Calculated properties

r²SCAN gives amorphous Ge45Te16Se39 (remark: a learned potential made the glass) a static relative permittivity ε_r of 21.8. r²SCAN gives amorphous 20.5Ta2O5-36.1GeO2-31.3TiO2-12ZrO2 (mol%) (remark: a learned potential made the glass) a static relative permittivity ε_r of 14.5.